Simulation summary

SbTeO (space group I4/mmm) / r2SCAN meta-GGA / formation enthalpy -0.54 eV/atom